Simulation summary

[r2SCAN+rVV10] GeSSe [P3m1] (remark: doubtful): harmonic mean of the directional hole effective masses = 0.524 m_0
[PET-OMat-S+D3(BJ) (machine-learned potential)] trigonal In₃GaSe₂S₂ [No. 156], ε_biax = -2% in the (0001) plane: E(ε) − E(0) = 6.070 meV/atom, average in-plane normal stress (+ tensile, − compressive) = -1.876 GPa
[rigid-ion Morse (force field)] SnGe3O8 [Immm]: mean atomic volume = 10 A^3/atom
[DFT (PBE)] CdHgZn2S4 [P3m1], -1.2% biaxial strain in the (0001) plane: E(ε) − E(0) = 2.279 meV/atom, average in-plane normal stress (+ tensile, − compressive) = -1.264 GPa
[DFT (PBE)] tetragonal Zr₂CN [No. 123], ε_biax = +1.2% in the (001) plane: cell parameter a = 3.331 Å, c = 4.627 Å, crystallographic density Dx = 6.743 g cm⁻³, average distance from each atom to its closest neighbor = 2.313 Å, shortest N–neighbor distance in the first coordination shell = 2.313 Å, longest N bond length in the first coordination shell = 2.355 Å
[DFT (r2SCAN)] ordered ZrS₁.₅Se₀.₅, 2D sheet, +1.6% in-plane biaxial strain (remark: doubtful): conduction-band effective mass = 2.53 m_0
[DFT (PBEsol)] trigonal dititanium carbide [No. 166]: mean atomic volume = 13 A^3/atom
[PBEsol0] monoclinic CdMnSe₂ [No. 8]: total magnetic moment per atom = 0.0 μB per atom
[PBEsol0] orthorhombic barium titanate [No. 20], +1.5% strain along the [001] axis, no transverse cell relaxation: computed band gap = 4.4 eV; vs lab value: BaTiO3 (P4mm): band gap = 3.3 eV (n-type)
[DFT (r2SCAN)] tetragonal PbSn₄S₅ [No. 139]: mean atomic volume = 25 A^3/atom
[DFT (PBEsol)] Sr3HfPb2O9 [Cmmm]: harmonic mean of the directional hole effective masses = 1.244 m_0
[PET-OMat-S (machine-learned potential)] trigonal RuCo [No. 156], ε_biax = -2% in the (0001) plane: mean atomic volume = 12 A^3/atom
[DFT (LDA)] monoclinic ordered Sb₂S₁.₅Te₁.₅ [No. 10]: mean atomic volume = 27 A^3/atom
[DFT (PBE)] berlinite AlPO4 [P3121], +2.4% shear strain between [1-100] and [11-20]: E(ε) − E(0) = 0.812 meV/atom, shear stress τ = 0.757 GPa
[DFT (PBEsol)] monoclinic ordered Zr₀.₅Ti₀.₅Si [No. 10], fixed ZrTiGe₂ cell (remark: doubtful): mean carrier speed at the Fermi energy = 3.058 10⁵ m/s
[PET-MAD-S 1.6 (machine-learned potential)] NbMoN2 [P-3m1], +3% biaxial strain in the (0001) plane, other dimensions held: E(ε) − E(0) = 36.20 meV/atom, average in-plane normal stress (+ tensile, − compressive) = 17.63 GPa